| compound | case | functional | remark | result |
|---|---|---|---|---|
| gaseous SiH3(SMe)⁻ | doublet, in loosely held pieces, anion of: (methanethiolato)silane | ωB97X-D3(BJ) | the ion is at best metastable | shortest Si-H distance 1.510 Å; Si-S distance 2.040 Å |
| gaseous SiH2(OH2)⁻ | doublet, in loosely held pieces, anion of: aquadihydridosilicon | ωB97X-D3(BJ) | - | shortest Si-H distance 1.536 Å; Si-O distance 3.464 Å |